Ba4BiSe2 in I41/amd was studied in HSE06, where its near-Fermi-level density of states (DOS, window half-width ≈ 0.4 eV) equals 0.564 states/eV per atom.